Calculated properties

[rev-vdW-DF2 on r2SCAN+rVV10 geometries] hydrogenated amorphous silicon carbonitride (SiCN:H) with 39% H (modelled as Si36N22C28H54), reaction Si-C + NH3 → Si-NH2 + H-C of one molecule with one Si-C bond, at the bond with the lowest transition state found (remark: barely checked against measurements; the glass is a bond-switching model; probably about 0.2 eV too low, to judge by coupled cluster on molecules): ETS − E(lowest state of the molecule beside the bond) = 1.00 eV